Simulation summary

r2SCAN meta-GGA gives AuMgAgGeTe4 in I-4 a calculated band gap of 0.3 eV.